Simulation summary

Task: estimate the HSE03 result for the (110) surface of Y4Au5In (P4/mmm) (5.0 Å film).
Answer: theoretical band gap 0.00 eV

Task: estimate the HSE12 result for a Nb4VIr5(110) slab (P4/mmm) (6.0 Å thick film).
Answer: theoretical band gap 0.00 eV